Relaxed structures from a DFT study of Li on Al's site next to Li on Al's site in AlN (P63mc)

They can include metastable forms and reference structures, such as a clean host or a free molecule. Learned potentials proposed many of the starting structures, and made any amorphous part.

A periodic cell (Al148Li2N150, charge -1, net moment 1 μB), relaxed in HSE06:
300
Lattice="15.5237 0 0 -7.7618 13.4439 0 0 0 14.9044" pbc="T T T"
Al 2.96 1.752 0.025
Al 12.387 1.803 0.007
Al -0.108 1.858 0.025
Al -1.572 4.501 0.006
Al 4.678 4.453 0.002
Al 10.848 4.479 0.004
Al -3.081 7.148 0.004
Al 0.02 7.151 0.005
Al 3.111 7.162 0.005
Al 6.205 7.16 -0.001
Al 9.303 7.151 0.005
Al -1.493 9.879 0.002
Al 4.664 9.857 0
Al 7.765 9.881 0.01
Al -6.268 12.705 0.022
Li 6.411 1.876 0.091
Al -4.616 9.602 0.101
Li -2.794 12.487 0.209
N -0.026 1.807 1.92
N 3.09 1.775 1.895
N 9.314 1.794 1.902
N 12.41 1.801 1.906
N -1.564 4.492 1.905
N 1.551 4.47 1.897
N 4.646 4.483 1.905
N 7.76 4.489 1.901
N 10.861 4.492 1.903
N -3.107 7.183 1.9
N 0.005 7.157 1.903
N 3.106 7.167 1.904
N 6.211 7.173 1.9
N 9.317 7.187 1.899
N -1.536 9.847 1.908
N 1.565 9.848 1.901
N -4.654 9.873 1.901
N 4.665 9.859 1.899
N 7.766 9.868 1.902
N 0.017 12.529 1.908
N 3.118 12.549 1.9
N -6.209 12.558 1.894
N 6.217 12.554 1.896
N 6.188 1.782 2.032
N -3.091 12.535 2.081
Al 1.538 0.909 2.505
Al 4.675 0.879 2.512
Al 7.733 0.893 2.464
Al 10.852 0.898 2.483
Al 13.953 0.902 2.496
Al -0.009 3.598 2.495
Al 3.113 3.574 2.481
Al 6.202 3.555 2.471
Al 9.3 3.579 2.479
Al 12.407 3.591 2.489
Al -1.551 6.279 2.493
Al 1.56 6.265 2.485
Al 4.658 6.264 2.483
Al 7.758 6.267 2.485
Al 10.864 6.277 2.49
Al -3.071 8.971 2.509
Al 0.015 8.957 2.484
Al 3.111 8.958 2.485
Al 6.209 8.96 2.486
Al 9.299 8.966 2.509
Al 1.558 11.65 2.478
Al -4.633 11.689 2.507
Al -1.541 11.657 2.507
Al 4.66 11.653 2.482
Al 7.763 11.66 2.491
N 1.537 0.899 4.394
N 4.631 0.906 4.432
N 7.779 0.885 4.39
N 10.869 0.896 4.383
N 13.962 0.897 4.39
N -0.007 3.593 4.39
N 3.098 3.584 4.382
N 6.21 3.61 4.393
N 9.314 3.589 4.384
N 12.415 3.59 4.387
N -1.556 6.279 4.388
N 1.555 6.27 4.383
N 4.658 6.277 4.385
N 7.767 6.283 4.385
N 10.866 6.28 4.387
N -3.108 8.964 4.392
N 0.01 8.951 4.384
N 3.113 8.959 4.384
N 6.215 8.964 4.385
N 9.314 8.963 4.391
N -4.687 11.635 4.409
N -1.525 11.631 4.42
N 1.57 11.641 4.381
N 4.664 11.649 4.381
N 7.757 11.653 4.386
Al 6.213 1.796 4.919
Al -3.102 12.543 4.926
Al -0.013 1.799 4.971
Al 3.098 1.796 4.98
Al 9.31 1.79 4.962
Al 12.409 1.796 4.971
Al -1.56 4.486 4.974
Al 1.553 4.481 4.97
Al 4.659 4.48 4.965
Al 7.758 4.484 4.967
Al 10.859 4.482 4.969
Al -3.107 7.171 4.979
Al 0.005 7.166 4.971
Al 3.108 7.168 4.968
Al 6.21 7.169 4.969
Al 9.312 7.17 4.978
Al -4.66 9.858 4.986
Al -1.538 9.851 4.974
Al 1.56 9.856 4.965
Al 4.66 9.859 4.969
Al 7.76 9.862 4.977
Al -6.217 12.549 4.98
Al 0.019 12.548 4.963
Al 3.109 12.548 4.964
Al 6.205 12.549 4.972
N 6.215 1.797 6.841
N -0.013 1.799 6.866
N 3.09 1.799 6.873
N 9.318 1.797 6.863
N 12.414 1.798 6.867
N -1.559 4.486 6.87
N 1.548 4.483 6.866
N 4.653 4.482 6.867
N 7.763 4.487 6.869
N 10.864 4.487 6.867
N -3.108 7.17 6.875
N 0.002 7.163 6.868
N 3.106 7.168 6.867
N 6.21 7.171 6.869
N 9.313 7.174 6.876
N -1.548 9.837 6.865
N -4.659 9.852 6.878
N 1.558 9.854 6.863
N 4.661 9.859 6.868
N 7.763 9.859 6.874
N -3.104 12.539 6.853
N 0.018 12.548 6.859
N 3.112 12.548 6.862
N 6.207 12.549 6.868
N -6.22 12.552 6.874
Al 1.542 0.905 7.445
Al 4.663 0.901 7.411
Al 7.758 0.9 7.435
Al 6.209 3.577 7.442
Al -1.537 11.645 7.408
Al 1.56 11.65 7.447
Al -4.657 11.654 7.433
Al 10.86 0.897 7.45
Al 13.962 0.899 7.452
Al -0.005 3.591 7.451
Al 3.103 3.589 7.451
Al 9.311 3.585 7.45
Al 12.412 3.588 7.454
Al -1.552 6.277 7.457
Al 1.555 6.272 7.455
Al 4.658 6.27 7.453
Al 7.76 6.272 7.458
Al 10.864 6.274 7.46
Al -3.103 8.963 7.46
Al 0.009 8.957 7.451
Al 3.108 8.96 7.454
Al 6.209 8.96 7.458
Al 9.314 8.963 7.466
Al 4.655 11.652 7.456
Al 7.755 11.653 7.454
N 1.535 0.907 9.335
N 4.655 0.901 9.316
N 7.754 0.899 9.335
N 10.861 0.895 9.345
N 13.959 0.899 9.347
N -0.007 3.594 9.347
N 3.1 3.588 9.344
N 6.207 3.577 9.346
N 9.312 3.587 9.344
N 4.66 6.271 9.349
N 0.012 8.954 9.344
N -1.523 11.632 9.292
N 1.566 11.645 9.338
N -4.665 11.654 9.333
N 7.753 11.652 9.349
N 12.412 3.59 9.35
N -1.555 6.28 9.354
N 1.555 6.27 9.352
N 7.762 6.276 9.356
N 10.864 6.278 9.358
N -3.109 8.968 9.36
N 3.112 8.958 9.351
N 6.212 8.961 9.356
N 9.318 8.969 9.37
N 4.659 11.65 9.353
Al -3.067 12.535 9.838
Al -0.016 1.802 9.928
Al 3.099 1.791 9.905
Al 6.204 1.784 9.945
Al 9.303 1.791 9.935
Al 12.405 1.795 9.937
Al -1.561 4.486 9.936
Al 1.552 4.479 9.939
Al 4.658 4.475 9.937
Al 7.756 4.474 9.938
Al 10.857 4.481 9.941
Al -3.107 7.174 9.941
Al 0.006 7.169 9.939
Al 3.109 7.166 9.94
Al 6.208 7.166 9.944
Al 9.311 7.17 9.945
Al -4.653 9.874 9.939
Al -1.536 9.86 9.922
Al 1.559 9.859 9.938
Al 4.658 9.859 9.941
Al 7.758 9.863 9.941
Al 0.009 12.545 9.918
Al 3.103 12.549 9.94
Al -6.22 12.562 9.905
Al 6.203 12.553 9.939
N -3.03 12.501 11.691
N -0.032 1.811 11.817
N 3.086 1.779 11.803
N 9.303 1.798 11.82
N 12.402 1.801 11.831
N -1.567 4.491 11.832
N 1.55 4.47 11.839
N 4.647 4.472 11.823
N 7.756 4.475 11.824
N 10.856 4.49 11.838
N -3.11 7.182 11.84
N 0.008 7.16 11.835
N 3.109 7.164 11.835
N 6.209 7.169 11.841
N 9.314 7.185 11.845
N -1.535 9.836 11.809
N 1.563 9.852 11.832
N 4.664 9.859 11.838
N 7.765 9.868 11.842
N 0.024 12.539 11.792
N 3.113 12.549 11.834
N -6.22 12.572 11.798
N 6.213 12.555 11.839
N 6.17 1.76 11.863
N -4.65 9.909 11.875
Al 4.622 0.797 12.311
Al -4.6 11.75 12.288
Al 1.513 0.924 12.416
Al 10.845 0.9 12.427
Al 13.949 0.909 12.42
Al -0.015 3.596 12.42
Al 3.112 3.564 12.411
Al 9.299 3.577 12.426
Al 12.405 3.59 12.422
Al -1.551 6.281 12.415
Al 1.561 6.265 12.422
Al 4.658 6.256 12.431
Al 7.757 6.261 12.424
Al 10.864 6.278 12.423
Al -3.083 8.982 12.405
Al 0.013 8.958 12.426
Al 3.11 8.957 12.425
Al 6.212 8.96 12.426
Al 9.32 8.982 12.41
Al -1.508 11.637 12.428
Al 1.554 11.653 12.431
Al 4.658 11.654 12.424
Al 7.772 11.667 12.409
Al 7.756 0.873 12.465
Al 6.198 3.566 12.466
N 3.899 0.282 14.06
N -4.546 12.51 14.073
N 7.859 0.817 14.289
N 10.878 0.899 14.319
N 13.926 0.908 14.319
N 1.37 1.002 14.312
N 3.112 3.525 14.315
N -0.031 3.625 14.319
N 9.312 3.588 14.321
N 12.409 3.599 14.323
N 6.2 3.677 14.293
N -1.547 6.28 14.315
N 1.567 6.251 14.32
N 4.646 6.275 14.325
N 7.771 6.291 14.319
N 10.871 6.289 14.326
N 0.031 8.92 14.322
N 3.124 8.949 14.32
N -3.073 8.96 14.314
N 6.23 8.968 14.324
N 9.334 8.991 14.32
N -1.407 11.566 14.258
N 1.611 11.619 14.321
N 4.683 11.648 14.32
N 7.809 11.671 14.315
Al 9.288 1.768 14.897
Al 1.558 4.462 14.901
Al 7.732 4.465 14.898
Al 1.569 9.849 14.903
Al 0.026 12.535 14.89
Al 3.116 12.551 14.902
Al 6.213 12.563 14.901

A periodic cell (Al148Li2N150, charge -2, net moment 2 μB), relaxed in HSE06:
300
Lattice="15.5237 0 0 -7.7618 13.4439 0 0 0 14.9044" pbc="T T T"
Al 0.001 1.793 0.001
Al 3.104 1.794 0.001
Al 6.208 1.792 0.001
Al 9.313 1.793 0
Al 12.419 1.792 0
Al 1.553 4.481 0.001
Al 4.656 4.481 -0.001
Al -0.001 7.17 -0.001
Al 3.103 7.17 0.001
Al 1.552 9.858 0.003
Al 4.656 9.858 0
Al -3.106 12.548 -0.001
Al -0.001 12.548 0.003
Al 3.104 12.548 0.003
Al 6.209 12.548 0
N 0.001 1.794 1.9
N 3.105 1.794 1.899
N 6.209 1.791 1.898
N 9.313 1.788 1.895
N 12.419 1.79 1.898
N -1.55 4.48 1.895
N 1.553 4.481 1.899
N 4.655 4.481 1.894
N 7.76 4.476 1.891
N 10.869 4.473 1.885
N -3.097 7.173 1.886
N 0.003 7.171 1.897
N 3.103 7.172 1.898
N 6.204 7.171 1.891
N 9.311 7.169 1.868
N -4.652 9.865 1.886
N -1.549 9.861 1.896
N 1.552 9.86 1.901
N 4.653 9.861 1.895
N 7.755 9.866 1.885
N 0 12.548 1.901
N 3.103 12.547 1.9
N 6.207 12.55 1.898
N -6.21 12.551 1.895
N -3.103 12.55 1.897
Al 10.866 6.272 2.447
Al 9.312 8.963 2.447
Al 1.553 0.896 2.487
Al 4.659 0.898 2.487
Al 7.762 0.899 2.489
Al 10.865 0.898 2.487
Al 13.971 0.896 2.486
Al 0 3.587 2.487
Al 3.108 3.587 2.489
Al 6.211 3.588 2.488
Al 9.312 3.586 2.48
Al 12.418 3.586 2.481
Al -1.553 6.274 2.479
Al 1.554 6.275 2.487
Al 4.66 6.275 2.488
Al 7.759 6.273 2.472
Al -3.106 8.963 2.473
Al 0 8.963 2.485
Al 3.107 8.962 2.489
Al 6.209 8.961 2.48
Al 4.657 11.65 2.487
Al -4.657 11.652 2.479
Al -1.553 11.652 2.485
Al 1.552 11.652 2.489
Al 7.761 11.651 2.481
N 10.876 6.269 4.343
N 9.314 8.974 4.343
N 1.553 0.898 4.384
N 4.657 0.897 4.382
N 7.762 0.898 4.385
N 10.867 0.896 4.381
N 13.973 0.898 4.382
N 0.001 3.586 4.384
N 3.105 3.585 4.385
N 6.206 3.586 4.374
N 9.319 3.583 4.365
N 12.424 3.584 4.376
N -1.548 6.272 4.374
N 1.553 6.274 4.382
N 4.655 6.271 4.374
N 7.762 6.275 4.375
N -3.104 8.964 4.368
N 0 8.963 4.382
N 3.106 8.963 4.385
N 6.21 8.969 4.365
N -4.657 11.656 4.374
N -1.552 11.652 4.382
N 1.552 11.652 4.385
N 4.657 11.653 4.381
N 7.763 11.657 4.376
Al 9.317 7.172 4.892
Al 0 1.793 4.972
Al 3.107 1.795 4.974
Al 6.211 1.802 4.979
Al 9.315 1.802 4.978
Al 12.418 1.794 4.97
Al -1.555 4.483 4.972
Al 1.555 4.483 4.974
Al 4.665 4.486 4.977
Al 7.766 4.481 5.01
Al 10.862 4.482 4.961
Al -3.108 7.168 4.956
Al 0 7.169 4.97
Al 3.113 7.168 4.979
Al 6.211 7.174 5.01
Al -4.661 9.858 4.956
Al -1.556 9.857 4.97
Al 1.554 9.858 4.974
Al 4.665 9.856 4.978
Al 7.76 9.856 4.961
Al -6.21 12.546 4.972
Al -3.106 12.549 4.97
Al 3.106 12.549 4.973
Al 6.21 12.547 4.97
Al 0 12.551 4.974
N 7.776 4.378 6.846
N 10.873 4.465 6.848
N -3.086 7.175 6.843
N 6.127 7.234 6.846
N 9.543 7.303 6.773
N -4.644 9.873 6.843
N 7.75 9.873 6.848
N 0.001 1.793 6.869
N 3.102 1.793 6.87
N 6.199 1.776 6.87
N 9.329 1.772 6.87
N 12.424 1.788 6.865
N -1.552 4.48 6.869
N 1.551 4.48 6.87
N 4.656 4.481 6.871
N -0.001 7.171 6.865
N 3.085 7.17 6.87
N -1.552 9.86 6.865
N 1.55 9.86 6.869
N 4.646 9.883 6.87
N -6.211 12.549 6.869
N -3.105 12.547 6.865
N -0.001 12.546 6.869
N 3.104 12.548 6.868
N 6.207 12.555 6.865
Al 6.236 3.596 7.448
Li 7.702 6.24 7.432
Al 4.679 6.292 7.448
Al 1.552 0.896 7.458
Al 4.656 0.895 7.457
Al 7.764 0.903 7.452
Al 10.87 0.894 7.457
Al 13.972 0.897 7.458
Al -0.001 3.586 7.458
Al 3.113 3.59 7.457
Al 9.302 3.588 7.455
Al 12.414 3.581 7.462
Al 10.924 6.232 7.514
Al -1.55 6.275 7.463
Al 1.55 6.275 7.457
Al -3.112 8.959 7.455
Al -0.002 8.962 7.454
Al 3.111 8.962 7.452
Al 6.206 8.951 7.455
Al 9.306 9.034 7.514
Al -4.656 11.653 7.463
Al -1.554 11.651 7.454
Al 1.553 11.652 7.454
Al 4.656 11.657 7.457
Al 7.755 11.65 7.462
N 10.99 6.198 9.325
N -3.1 8.966 9.349
N 9.31 9.108 9.325
N 1.553 0.9 9.355
N 4.656 0.895 9.355
N 7.764 0.89 9.354
N 10.872 0.887 9.357
N 13.972 0.897 9.354
N 0.003 3.584 9.355
N 3.105 3.586 9.356
N 6.201 3.564 9.354
N 9.328 3.562 9.36
N 12.433 3.556 9.356
N -1.523 6.277 9.355
N 1.551 6.274 9.355
N 4.634 6.278 9.354
N 0.002 8.966 9.353
N 3.1 8.968 9.354
N 6.196 8.987 9.36
N -4.64 11.675 9.355
N -1.549 11.652 9.353
N 1.552 11.652 9.353
N 4.651 11.661 9.357
N 7.743 11.679 9.356
N 7.659 6.215 9.459
Al -0.001 1.793 9.938
Al 3.106 1.794 9.937
Al 6.209 1.788 9.935
Al 9.321 1.788 9.938
Al 12.421 1.787 9.942
Al 7.769 4.443 9.943
Al -1.559 4.485 9.933
Al 1.554 4.483 9.937
Al 4.668 4.488 9.931
Al 10.873 4.493 9.936
Al -3.118 7.156 9.933
Al 0.004 7.172 9.941
Al 3.1 7.172 9.935
Al 6.179 7.196 9.943
Li 9.384 7.211 9.891
Al -4.677 9.855 9.933
Al -1.56 9.855 9.935
Al 1.551 9.86 9.937
Al 4.656 9.867 9.938
Al 7.775 9.859 9.936
Al -6.21 12.541 9.933
Al 0 12.547 9.937
Al 3.103 12.547 9.942
Al -3.101 12.551 9.941
Al 6.205 12.553 9.942
N 0 1.793 11.838
N 3.104 1.793 11.837
N 6.207 1.785 11.838
N 9.315 1.782 11.84
N 12.42 1.786 11.843
N -1.55 4.48 11.836
N 1.552 4.482 11.837
N 4.655 4.48 11.836
N 7.759 4.458 11.849
N 10.871 4.466 11.844
N -3.098 7.171 11.841
N 0.002 7.172 11.841
N 3.096 7.172 11.838
N 6.187 7.18 11.849
N -4.653 9.865 11.841
N -1.551 9.86 11.837
N 1.549 9.86 11.838
N 4.648 9.865 11.84
N 7.75 9.871 11.844
N -3.102 12.549 11.841
N -0.001 12.545 11.838
N 3.101 12.546 11.841
N -6.21 12.551 11.836
N 6.204 12.553 11.843
N 9.296 7.16 11.954
Al 1.553 0.895 12.419
Al 4.657 0.895 12.422
Al 7.761 0.895 12.42
Al 10.866 0.895 12.423
Al 13.971 0.897 12.425
Al -0.001 3.587 12.419
Al 3.106 3.586 12.418
Al 6.209 3.582 12.419
Al 9.318 3.585 12.418
Al 12.417 3.586 12.417
Al -1.558 6.275 12.416
Al 1.55 6.275 12.422
Al 4.654 6.275 12.419
Al 7.767 6.278 12.398
Al 10.839 6.281 12.388
Al 9.306 8.935 12.388
Al -3.113 8.958 12.412
Al -0.003 8.963 12.42
Al 3.103 8.963 12.42
Al 6.21 8.966 12.418
Al -4.659 11.646 12.416
Al -1.554 11.649 12.42
Al 1.55 11.651 12.423
Al 4.656 11.652 12.423
Al 7.761 11.65 12.417
N 1.552 0.899 14.319
N 4.655 0.896 14.321
N 7.76 0.893 14.32
N 10.867 0.894 14.322
N 13.973 0.898 14.323
N 0.002 3.584 14.319
N 3.102 3.584 14.318
N 6.201 3.577 14.319
N 9.313 3.579 14.32
N 12.425 3.578 14.318
N -1.546 6.272 14.317
N 1.551 6.273 14.321
N 4.646 6.272 14.319
N 7.735 6.259 14.324
N 10.882 6.263 14.32
N -3.102 8.965 14.316
N 0.001 8.964 14.32
N 3.101 8.963 14.32
N 6.203 8.966 14.32
N 9.312 8.983 14.32
N -4.656 11.659 14.317
N -1.552 11.652 14.32
N 1.551 11.651 14.322
N 4.655 11.654 14.322
N 7.759 11.661 14.318
Al 9.308 7.167 14.839
Al -1.553 4.481 14.901
Al 7.757 4.48 14.898
Al 10.868 4.481 14.891
Al -3.106 7.167 14.89
Al 6.206 7.167 14.898
Al -4.661 9.86 14.89
Al -1.555 9.858 14.902
Al 7.762 9.861 14.891
Al -6.21 12.548 14.901

A periodic cell (Al148Li2N150, charge -3, net moment 1 μB), relaxed in HSE06:
300
Lattice="15.5237 0 0 -7.7618 13.4439 0 0 0 14.9044" pbc="T T T"
Al 0 1.793 0.002
Al 3.104 1.793 0.002
Al 6.209 1.793 0.003
Al 9.313 1.795 0
Al 12.419 1.794 0.001
Al 1.552 4.481 0.002
Al 4.657 4.482 -0.001
Al -0.002 7.169 -0.001
Al 3.104 7.169 0.003
Al 1.552 9.858 0.005
Al 4.659 9.857 0
Al -3.107 12.546 -0.001
Al -0.001 12.548 0.005
Al 3.105 12.548 0.005
Al 6.21 12.547 0.001
N 0.001 1.793 1.9
N 3.104 1.793 1.9
N 6.21 1.791 1.898
N 9.313 1.789 1.895
N 12.419 1.791 1.898
N -1.551 4.48 1.894
N 1.553 4.481 1.9
N 4.655 4.48 1.893
N 7.76 4.478 1.887
N 10.868 4.474 1.882
N -3.099 7.172 1.882
N 0.002 7.171 1.897
N 3.103 7.171 1.898
N 6.206 7.171 1.887
N 9.312 7.169 1.851
N -4.652 9.863 1.882
N -1.55 9.861 1.896
N 1.553 9.859 1.902
N 4.654 9.86 1.895
N 7.756 9.864 1.882
N -6.21 12.55 1.894
N -3.103 12.549 1.897
N 0 12.548 1.902
N 3.104 12.547 1.901
N 6.208 12.549 1.898
Al 1.553 0.894 2.489
Al 4.659 0.897 2.49
Al 7.762 0.901 2.492
Al 10.865 0.899 2.489
Al 13.97 0.896 2.488
Al -0.002 3.587 2.489
Al 3.109 3.588 2.491
Al 6.214 3.591 2.491
Al 9.312 3.591 2.483
Al 12.414 3.589 2.484
Al -1.558 6.276 2.483
Al 1.554 6.275 2.49
Al 4.665 6.275 2.491
Al 7.769 6.278 2.485
Al 10.858 6.277 2.46
Al -3.11 8.96 2.479
Al -0.002 8.962 2.488
Al 3.109 8.961 2.492
Al 6.213 8.958 2.483
Al 9.312 8.954 2.46
Al -4.658 11.646 2.483
Al 4.659 11.648 2.489
Al 7.763 11.645 2.484
Al -1.554 11.651 2.488
Al 1.553 11.652 2.491
N 10.876 6.268 4.341
N 9.314 8.974 4.341
N 1.553 0.897 4.385
N 4.657 0.897 4.383
N 7.763 0.898 4.387
N 10.867 0.896 4.383
N 13.972 0.897 4.383
N 0 3.585 4.385
N 3.104 3.584 4.385
N 6.205 3.586 4.374
N 9.319 3.584 4.365
N 12.424 3.583 4.376
N -1.548 6.273 4.374
N 1.553 6.274 4.383
N 4.655 6.27 4.374
N 7.768 6.277 4.371
N -3.103 8.964 4.369
N 0.001 8.963 4.383
N 3.107 8.963 4.387
N 6.211 8.967 4.365
N -4.656 11.656 4.374
N -1.551 11.652 4.383
N 1.553 11.652 4.387
N 4.657 11.652 4.383
N 7.763 11.656 4.376
Al 0 1.793 4.974
Al 3.107 1.793 4.976
Al 6.211 1.805 4.982
Al 9.315 1.808 4.982
Al 12.418 1.798 4.974
Al -1.558 4.485 4.975
Al 1.554 4.483 4.976
Al 4.667 4.487 4.98
Al 7.767 4.495 5.02
Al 10.86 4.493 4.969
Al -3.117 7.166 4.973
Al -0.003 7.168 4.975
Al 3.116 7.166 4.982
Al 6.224 7.168 5.02
Al 9.327 7.177 5.005
Al 7.768 9.847 4.969
Al -4.667 9.85 4.973
Al -1.559 9.855 4.974
Al 1.555 9.856 4.977
Al 4.671 9.852 4.982
Al -6.209 12.541 4.975
Al -3.108 12.547 4.975
Al 3.108 12.55 4.975
Al 6.213 12.544 4.974
Al -0.001 12.552 4.977
N 10.873 4.47 6.849
N -3.064 7.174 6.85
N 9.453 7.25 6.814
N -4.633 9.892 6.85
N 7.755 9.871 6.849
N 0.001 1.793 6.87
N 3.1 1.792 6.872
N 6.195 1.773 6.872
N 9.33 1.772 6.873
N 12.425 1.791 6.868
N 7.764 4.364 6.85
N -1.549 4.479 6.87
N 1.549 4.478 6.872
N 4.649 4.477 6.873
N 0.004 7.169 6.868
N 3.08 7.167 6.872
N 6.109 7.23 6.85
N -1.546 9.863 6.867
N 1.553 9.86 6.871
N 4.647 9.883 6.873
N 0.001 12.547 6.871
N 3.106 12.549 6.87
N -6.21 12.552 6.87
N -3.103 12.552 6.868
N 6.211 12.554 6.868
Al 6.234 3.597 7.45
Al 9.302 3.603 7.45
Al 4.679 6.289 7.45
Li 7.828 6.312 7.385
Al 6.219 8.943 7.45
Al -3.118 8.955 7.448
Al 1.551 0.893 7.459
Al 4.656 0.894 7.459
Al 7.764 0.908 7.452
Al 10.871 0.897 7.457
Al 13.971 0.896 7.458
Al -0.004 3.586 7.459
Al 3.111 3.589 7.459
Al 12.406 3.595 7.461
Al -1.556 6.278 7.464
Al 1.549 6.274 7.459
Al 10.853 6.293 7.482
Al 9.324 8.942 7.482
Al -0.002 8.96 7.454
Al 3.115 8.959 7.452
Al -4.655 11.647 7.464
Al 7.764 11.635 7.461
Al -1.555 11.651 7.454
Al 1.555 11.653 7.454
Al 4.66 11.655 7.457
N 10.996 6.201 9.313
N -3.095 8.969 9.348
N 9.315 9.111 9.313
N 1.551 0.9 9.357
N 4.655 0.894 9.358
N 7.764 0.89 9.356
N 10.872 0.886 9.358
N 13.972 0.897 9.356
N 0.002 3.583 9.357
N 3.102 3.584 9.359
N 6.193 3.556 9.357
N 9.326 3.561 9.359
N 12.434 3.555 9.357
N -1.517 6.276 9.359
N 1.549 6.273 9.358
N 4.623 6.275 9.357
N 0.005 8.966 9.355
N 3.1 8.967 9.356
N 6.195 8.985 9.359
N -4.638 11.681 9.359
N -1.547 11.654 9.355
N 1.553 11.652 9.355
N 4.651 11.661 9.358
N 7.743 11.68 9.357
N 7.655 6.212 9.501
Al -0.001 1.792 9.938
Al 3.105 1.792 9.938
Al 6.207 1.786 9.936
Al 9.321 1.792 9.935
Al 12.421 1.789 9.94
Al 7.764 4.442 9.933
Al -1.562 4.486 9.931
Al 1.552 4.482 9.938
Al 4.668 4.487 9.931
Al 10.871 4.505 9.921
Al -3.122 7.155 9.919
Al 0.003 7.172 9.941
Al 3.097 7.171 9.936
Al 6.176 7.191 9.933
Li 9.366 7.2 9.852
Al -4.679 9.852 9.919
Al -1.56 9.854 9.933
Al 1.552 9.86 9.937
Al 4.66 9.865 9.935
Al 7.785 9.851 9.921
Al -6.21 12.537 9.931
Al -3.101 12.55 9.941
Al 0.001 12.547 9.937
Al 3.104 12.547 9.941
Al 6.207 12.551 9.94
N 0 1.792 11.84
N 3.104 1.792 11.84
N 6.206 1.782 11.84
N 9.315 1.781 11.84
N 12.42 1.785 11.843
N -1.55 4.479 11.836
N 1.551 4.481 11.84
N 4.653 4.479 11.838
N 7.758 4.453 11.847
N 10.871 4.465 11.837
N -3.095 7.172 11.835
N 0.003 7.173 11.842
N 3.094 7.173 11.84
N 6.183 7.181 11.847
N -4.651 9.866 11.835
N -1.549 9.861 11.836
N 1.55 9.861 11.839
N 4.647 9.866 11.84
N 7.75 9.871 11.837
N -3.101 12.549 11.843
N 0 12.545 11.839
N 3.102 12.546 11.842
N -6.21 12.551 11.836
N 6.204 12.553 11.843
N 9.297 7.16 11.956
Al 1.552 0.893 12.419
Al 4.657 0.894 12.423
Al 7.762 0.896 12.42
Al 10.866 0.896 12.422
Al 13.971 0.896 12.424
Al -0.003 3.586 12.419
Al 3.106 3.586 12.419
Al 6.209 3.582 12.418
Al 9.318 3.587 12.412
Al 12.414 3.587 12.413
Al -1.56 6.277 12.412
Al 1.55 6.275 12.423
Al 4.654 6.276 12.418
Al 7.767 6.277 12.385
Al 10.839 6.282 12.376
Al 9.308 8.935 12.376
Al -3.114 8.957 12.406
Al -0.003 8.963 12.42
Al 3.104 8.963 12.42
Al 6.213 8.965 12.412
Al -4.659 11.643 12.412
Al -1.554 11.648 12.42
Al 7.761 11.646 12.413
Al 1.551 11.651 12.423
Al 4.656 11.651 12.422
N 1.552 0.898 14.32
N 4.655 0.896 14.322
N 7.761 0.893 14.321
N 10.867 0.893 14.322
N 13.972 0.897 14.323
N 0.001 3.584 14.32
N 3.101 3.583 14.319
N 6.201 3.576 14.318
N 9.314 3.579 14.316
N 12.425 3.578 14.316
N -1.545 6.272 14.315
N 1.551 6.273 14.322
N 4.645 6.271 14.318
N 7.734 6.258 14.314
N 10.885 6.261 14.311
N -3.101 8.965 14.312
N 0.001 8.964 14.321
N 3.101 8.963 14.321
N 6.203 8.966 14.316
N 9.312 8.985 14.311
N -4.656 11.659 14.315
N -1.551 11.652 14.321
N 1.551 11.651 14.324
N 4.655 11.653 14.322
N 7.759 11.66 14.316
Al 9.308 7.167 14.83
Al -1.555 4.482 14.9
Al 7.758 4.483 14.896
Al 10.867 4.484 14.89
Al -3.109 7.166 14.888
Al 6.209 7.166 14.896
Al -4.663 9.857 14.888
Al -1.557 9.856 14.902
Al 7.764 9.858 14.89
Al -6.21 12.545 14.9
